Computed values

Zr2CN (space group P4/mmm, No. 123)
functional: LDA
remark: without LO-TO splitting
maximum zone-center phonon frequency (no LO-TO splitting): 530 cm^-1

Ni2ZrTiO6 (space group R3)
functional: SevenNet-l3i5 (machine-learned potential)
B_0: 163 GPa